Computed values

Formula; Space group; System; Method; Result
Sn3In3Y10; #189; Sn-119 Mossbauer data; r2SCAN; "isomer shift at Sn nuclei (CaSnO3 or SnO2 standard) 1.79 mm/s; electric quadrupole splitting at the tin nucleus -1.00 mm/s; Vzz(Sn) 12.0 ×10²¹ V/m²; tin electric field gradient (EFG) asymmetry parameter 0.12"
Sn2Ag2Ca2Ba; #166; Sn-119 Mossbauer data; r2SCAN; "isomer shift at Sn nuclei (CaSnO3 or SnO2 standard) 1.76 mm/s; electric quadrupole splitting at the tin nucleus 0.15 mm/s; Vzz(Sn) -1.78 ×10²¹ V/m²; tin electric field gradient (EFG) asymmetry parameter 0.00"
Sn2Ca5; #72; Sn-119 Mossbauer data; r2SCAN; "isomer shift at Sn nuclei (CaSnO3 or SnO2 standard) 1.79 mm/s; electric quadrupole splitting at the tin nucleus 0.31 mm/s"
SnSr; #63; Sn-119 Mossbauer data; r2SCAN; "isomer shift at Sn nuclei (CaSnO3 or SnO2 standard) 1.98 mm/s; electric quadrupole splitting at the tin nucleus 1.69 mm/s; Vzz(Sn) -19.4 ×10²¹ V/m²; tin electric field gradient (EFG) asymmetry parameter 0.53"
Sn2Zn4Sr3; #12; Sn-119 Mossbauer data; r2SCAN; "isomer shift at Sn nuclei (CaSnO3 or SnO2 standard) 1.85 mm/s; electric quadrupole splitting at the tin nucleus -0.20 mm/s; Vzz(Sn) 2.36 ×10²¹ V/m²; tin electric field gradient (EFG) asymmetry parameter 0.22"
SnPd4Sb3; #44; Sn-119 Mossbauer data; r2SCAN; "isomer shift at Sn nuclei (CaSnO3 or SnO2 standard) 2.04 mm/s; electric quadrupole splitting at the tin nucleus -0.56 mm/s; Vzz(Sn) 6.79 ×10²¹ V/m²; tin electric field gradient (EFG) asymmetry parameter 0.04"
Mg6ZnSn; Amm2; 119Sn Mössbauer spectrum; r2SCAN; "isomer shift at Sn nuclei (CaSnO3 or SnO2 standard) 2.25 mm/s; electric quadrupole splitting at the tin nucleus -0.39 mm/s; Vzz(Sn) 4.60 ×10²¹ V/m²; tin electric field gradient (EFG) asymmetry parameter 0.42"
Au7In2SnSb2; C2/m; 119Sn Mössbauer spectrum; r2SCAN; "isomer shift at Sn nuclei (CaSnO3 or SnO2 standard) 2.36 mm/s; electric quadrupole splitting at the tin nucleus 1.20 mm/s; Vzz(Sn) -14.1 ×10²¹ V/m²; tin electric field gradient (EFG) asymmetry parameter 0.42"